Relaxed structures from a DFT study of Si2Cl6 adsorbed on Si-terminated Mo3Si(110) precovered with 5.2 I per nm²

They can include metastable forms and reference structures, such as a clean host or a free molecule. Learned potentials proposed many of the starting structures, and made any amorphous part.

A slab (Cl6I7Mo48Si26), relaxed in rev-vdW-DF2 with the first 32 atoms held:
87
Lattice="11.9807 0 0 -3.9936 11.2955 0 0 0 27.5" pbc="T T F"
Si 5.99 0 6
Si 9.984 1.412 6
Si 1.997 2.824 6
Si 5.99 4.236 6
Si -1.997 5.648 6
Si 1.997 7.06 6
Si 5.99 8.472 6
Si -1.997 9.884 6
Mo 0.499 0.706 6.865
Mo 3.494 0.706 6.865
Mo -0.499 3.53 6.865
Mo 8.486 3.53 6.865
Mo 4.493 6.354 6.865
Mo 7.488 6.354 6.865
Mo 0.499 9.178 6.865
Mo 3.494 9.178 6.865
Mo 7.987 0.706 7.729
Mo 5.99 2.118 7.729
Mo 3.994 3.53 7.729
Mo 1.997 4.942 7.729
Mo 0 6.354 7.729
Mo -1.997 7.766 7.729
Mo 7.987 9.178 7.729
Mo 5.99 10.589 7.729
Mo 1.498 2.118 8.594
Mo 10.483 2.118 8.594
Mo 6.489 4.942 8.594
Mo 9.485 4.942 8.594
Mo 2.496 7.766 8.594
Mo 5.491 7.766 8.594
Mo -1.498 10.589 8.594
Mo 1.498 10.589 8.594
Si 11.979 -0.001 9.445
Si 3.989 1.407 9.436
Si 7.985 2.821 9.439
Si -0.009 4.247 9.431
Si 3.987 5.654 9.445
Si 7.984 7.067 9.446
Si -0.005 8.471 9.444
Si 3.994 9.88 9.44
Mo 9.427 0.621 10.323
Mo 6.565 0.777 10.314
Mo 5.426 3.456 10.316
Mo 2.532 3.632 10.305
Mo 1.434 6.274 10.331
Mo -1.447 6.445 10.328
Mo -2.56 9.104 10.327
Mo 6.541 9.263 10.329
Mo 2.003 0.716 11.145
Mo 0.004 2.129 11.113
Mo 9.979 3.528 11.123
Mo 7.982 4.938 11.126
Mo 5.982 6.338 11.134
Mo 3.989 7.754 11.136
Mo 1.996 9.173 11.13
Mo 0.006 10.592 11.135
Mo 4.423 2.033 12.061
Mo 7.6 2.261 12.124
Mo 0.381 4.769 12.114
Mo 8.381 7.603 12.129
Mo -0.372 7.932 12.138
Mo 4.386 10.415 12.13
Mo 7.619 10.749 12.129
Mo 3.609 5.042 12.168
Si 5.995 0.072 12.692
Si 9.938 1.392 12.689
Si 2.055 2.906 12.665
Si 5.944 4.196 12.723
Si -2.005 5.707 12.694
Si 1.946 7.029 12.701
Si 5.995 8.524 12.701
Si -2.049 9.852 12.707
I 11.237 0.467 14.829
I -0.689 4.789 14.828
I 7.313 7.628 14.848
I 3.353 10.428 14.831
I 7.247 3.249 14.863
I 3.209 6.075 14.865
I -0.736 8.886 14.858
Cl 3.527 1.541 15.451
Si 3.894 1.741 17.465
Cl 4.454 3.667 17.882
Cl 5.374 0.448 18.035
Cl 0.471 2.589 18.041
Cl -2.685 10.64 18.072
Si 1.908 1.235 18.592
Cl 2.204 1.332 20.615

A slab (Cl6I7Mo48Si26), relaxed in rev-vdW-DF2 with the first 32 atoms held:
87
Lattice="11.9807 0 0 -3.9936 11.2955 0 0 0 27.5" pbc="T T F"
Si 5.99 0 6
Si 9.984 1.412 6
Si 1.997 2.824 6
Si 5.99 4.236 6
Si -1.997 5.648 6
Si 1.997 7.06 6
Si 5.99 8.472 6
Si -1.997 9.884 6
Mo 0.499 0.706 6.865
Mo 3.494 0.706 6.865
Mo -0.499 3.53 6.865
Mo 8.486 3.53 6.865
Mo 4.493 6.354 6.865
Mo 7.488 6.354 6.865
Mo 0.499 9.178 6.865
Mo 3.494 9.178 6.865
Mo 7.987 0.706 7.729
Mo 5.99 2.118 7.729
Mo 3.994 3.53 7.729
Mo 1.997 4.942 7.729
Mo 0 6.354 7.729
Mo -1.997 7.766 7.729
Mo 7.987 9.178 7.729
Mo 5.99 10.589 7.729
Mo 1.498 2.118 8.594
Mo 10.483 2.118 8.594
Mo 6.489 4.942 8.594
Mo 9.485 4.942 8.594
Mo 2.496 7.766 8.594
Mo 5.491 7.766 8.594
Mo -1.498 10.589 8.594
Mo 1.498 10.589 8.594
Si 11.968 0.006 9.431
Si 3.994 1.414 9.445
Si 7.979 2.825 9.446
Si 0.003 4.24 9.439
Si 3.997 5.648 9.44
Si 7.979 7.063 9.445
Si 0.003 8.477 9.435
Si 3.992 9.889 9.444
Mo 9.415 0.628 10.328
Mo 6.537 0.792 10.328
Mo 5.427 3.453 10.33
Mo 2.557 3.612 10.323
Mo 1.457 6.258 10.315
Mo -1.449 6.439 10.316
Mo -2.581 9.11 10.305
Mo 6.543 9.265 10.33
Mo 1.988 0.699 11.114
Mo 0.002 2.125 11.124
Mo 9.986 3.536 11.126
Mo 7.998 4.954 11.133
Mo 5.999 6.361 11.134
Mo 3.997 7.767 11.13
Mo 1.997 9.172 11.134
Mo -0.007 10.58 11.144
Mo 4.385 1.94 12.133
Mo 7.606 2.272 12.129
Mo 0.403 4.79 12.124
Mo 3.622 5.099 12.131
Mo -0.44 7.862 12.054
Mo 4.378 10.415 12.137
Mo 7.612 10.758 12.112
Mo 8.43 7.624 12.166
Si 6.003 0.059 12.707
Si 9.927 1.401 12.694
Si 2.002 2.875 12.692
Si 5.941 4.214 12.701
Si -1.977 5.705 12.723
Si 1.93 7.033 12.694
Si 6 8.53 12.7
Si -2.053 9.8 12.667
I 11.232 0.471 14.826
I 3.304 1.944 14.839
I 7.228 3.273 14.847
I 3.267 6.069 14.831
I -0.653 4.817 14.866
I 7.305 7.649 14.856
I 3.366 10.443 14.859
Cl -0.323 8.924 15.49
Si 0.055 9.013 17.509
Cl 1.495 7.649 18.014
Cl 0.688 10.9 17.998
Cl 9.41 6.652 18.088
Cl -3.353 9.909 18.09
Si -1.94 8.527 18.628
Cl -1.645 8.594 20.653

A slab (Cl6I7Mo48Si26), relaxed in rev-vdW-DF2 with the first 32 atoms held:
87
Lattice="11.9807 0 0 -3.9936 11.2955 0 0 0 27.5" pbc="T T F"
Si 5.99 0 6
Si 9.984 1.412 6
Si 1.997 2.824 6
Si 5.99 4.236 6
Si -1.997 5.648 6
Si 1.997 7.06 6
Si 5.99 8.472 6
Si -1.997 9.884 6
Mo 0.499 0.706 6.865
Mo 3.494 0.706 6.865
Mo -0.499 3.53 6.865
Mo 8.486 3.53 6.865
Mo 4.493 6.354 6.865
Mo 7.488 6.354 6.865
Mo 0.499 9.178 6.865
Mo 3.494 9.178 6.865
Mo 7.987 0.706 7.729
Mo 5.99 2.118 7.729
Mo 3.994 3.53 7.729
Mo 1.997 4.942 7.729
Mo 0 6.354 7.729
Mo -1.997 7.766 7.729
Mo 7.987 9.178 7.729
Mo 5.99 10.589 7.729
Mo 1.498 2.118 8.594
Mo 10.483 2.118 8.594
Mo 6.489 4.942 8.594
Mo 9.485 4.942 8.594
Mo 2.496 7.766 8.594
Mo 5.491 7.766 8.594
Mo -1.498 10.589 8.594
Mo 1.498 10.589 8.594
Si 11.979 -0.001 9.446
Si 3.989 1.407 9.435
Si 7.985 2.82 9.44
Si -0.009 4.246 9.431
Si 3.987 5.654 9.445
Si 7.983 7.067 9.445
Si -0.005 8.472 9.443
Si 3.994 9.88 9.441
Mo 9.428 0.622 10.322
Mo 6.566 0.777 10.314
Mo 5.426 3.456 10.316
Mo 2.531 3.632 10.307
Mo 1.433 6.274 10.331
Mo -1.447 6.444 10.327
Mo -2.561 9.104 10.328
Mo 6.541 9.264 10.33
Mo 2.004 0.717 11.145
Mo 0.005 2.129 11.115
Mo 9.979 3.527 11.123
Mo 7.983 4.938 11.124
Mo 5.982 6.339 11.132
Mo 3.989 7.755 11.134
Mo 1.996 9.174 11.13
Mo 0.006 10.593 11.134
Mo 4.423 2.031 12.056
Mo 7.6 2.26 12.122
Mo 0.381 4.766 12.115
Mo 8.379 7.599 12.128
Mo -0.374 7.93 12.134
Mo 4.387 10.418 12.131
Mo 7.619 10.751 12.133
Mo 3.608 5.042 12.168
Si 5.995 0.073 12.694
Si 9.938 1.389 12.692
Si 2.059 2.903 12.674
Si 5.943 4.199 12.722
Si -2.002 5.704 12.695
Si 1.944 7.032 12.699
Si 5.992 8.524 12.7
Si -2.048 9.854 12.704
I 11.255 0.468 14.84
I -0.68 4.783 14.832
I 7.307 7.628 14.843
I -0.751 8.871 14.85
I 3.357 10.426 14.833
I 7.241 3.276 14.858
I 3.21 6.097 14.859
Cl 3.724 1.404 15.549
Si 3.572 1.752 17.567
Cl 3.873 3.741 17.952
Cl 1.699 1.199 18.19
Cl 1.056 9.829 18.211
Cl 7.053 1.21 18.309
Si 5.177 0.51 18.738
Cl 4.82 0.708 20.745

A slab (Cl6I7Mo48Si26), relaxed in rev-vdW-DF2 with the first 32 atoms held:
87
Lattice="11.9807 0 0 -3.9936 11.2955 0 0 0 27.5" pbc="T T F"
Si 5.99 0 6
Si 9.984 1.412 6
Si 1.997 2.824 6
Si 5.99 4.236 6
Si -1.997 5.648 6
Si 1.997 7.06 6
Si 5.99 8.472 6
Si -1.997 9.884 6
Mo 0.499 0.706 6.865
Mo 3.494 0.706 6.865
Mo -0.499 3.53 6.865
Mo 8.486 3.53 6.865
Mo 4.493 6.354 6.865
Mo 7.488 6.354 6.865
Mo 0.499 9.178 6.865
Mo 3.494 9.178 6.865
Mo 7.987 0.706 7.729
Mo 5.99 2.118 7.729
Mo 3.994 3.53 7.729
Mo 1.997 4.942 7.729
Mo 0 6.354 7.729
Mo -1.997 7.766 7.729
Mo 7.987 9.178 7.729
Mo 5.99 10.589 7.729
Mo 1.498 2.118 8.594
Mo 10.483 2.118 8.594
Mo 6.489 4.942 8.594
Mo 9.485 4.942 8.594
Mo 2.496 7.766 8.594
Mo 5.491 7.766 8.594
Mo -1.498 10.589 8.594
Mo 1.498 10.589 8.594
Si 11.975 0.007 9.445
Si 3.99 1.419 9.446
Si 7.982 2.824 9.444
Si 0.001 4.232 9.44
Si 3.992 5.647 9.445
Si 7.983 7.055 9.435
Si -0.003 8.468 9.439
Si 3.984 9.894 9.431
Mo 9.421 0.627 10.33
Mo 6.54 0.797 10.328
Mo 5.426 3.456 10.328
Mo 2.548 3.616 10.33
Mo 1.441 6.269 10.323
Mo -1.421 6.424 10.315
Mo -2.56 9.103 10.316
Mo 6.525 9.28 10.305
Mo 1.989 0.691 11.133
Mo -0.004 2.107 11.134
Mo 9.984 3.526 11.13
Mo 7.993 4.944 11.134
Mo 5.996 6.364 11.144
Mo 3.998 7.776 11.114
Mo 1.991 9.174 11.124
Mo -0.005 10.585 11.126
Mo 4.387 1.955 12.129
Mo 7.615 2.284 12.137
Mo 0.394 4.769 12.131
Mo 3.627 5.103 12.133
Mo 8.415 7.677 12.054
Mo -0.388 7.907 12.124
Mo 4.375 10.416 12.112
Mo 7.603 10.69 12.166
Si 5.982 0.058 12.694
Si 9.932 1.384 12.7
Si 2.001 2.877 12.701
Si 5.94 4.204 12.707
Si -1.993 5.719 12.694
Si 1.95 7.037 12.692
Si 6.05 8.553 12.667
Si -2.044 9.845 12.723
I 3.317 1.978 14.847
I -0.639 4.781 14.831
I 3.262 6.12 14.839
I 3.301 10.432 14.827
I 11.198 0.447 14.856
I 7.25 3.227 14.859
I -0.764 8.892 14.865
Cl 7.457 7.206 15.487
Si 7.498 6.821 17.506
Cl 5.92 5.608 17.997
Cl 9.257 5.905 18.011
Cl 5.534 9.746 18.094
Cl -3.113 10.078 18.071
Si 7.308 8.867 18.623
Cl 7.355 8.57 20.648
